First-principles data

| Formula | System | Theory | Remark | NQCC C_Q for ¹⁷O [MHz] | Quadrupolar asymmetry parameter ηQ |
|---|---|---|---|---|---|
| amorphous InGaZnO4 | O atom (bonded to 1 In, 1 Ga and 2 Zn; 2.97 Å from the defect) at interstitial H (charge +1; as a hydroxyl; nearest metals Ga at 2.3 Å, Ga at 2.4 Å, Zn at 2.6 Å, Zn at 2.6 Å and Ga at 2.9 Å) | r2SCAN | such values missed their lab check; a learned potential made the glass | -2.46 | 0.70 |